DFT results

## ordered AlSb0.5As0.5 in P-4m2, Mg-on-Al substitution (MgAl), alloy with an ordered atomic arrangement
DD-RSH-CAM results
shortest Mg–As separation, defect charge 0: 2.56 Å
off-center displacement of Mg (charge state 0): 0.18 Å